{"compound": "Σ15 (5-12)[11-2] symmetric tilt grain boundary in bcc W", "method": "r²SCAN", "shortest W-W distance [Å]": 2.50}